Heusler VNi2Al was studied in DFT (LDA), where its density of states within about 0.2 eV of the Fermi level equals 0.977 states/eV per atom and its mean Fermi velocity equals 2.273 10⁵ m/s.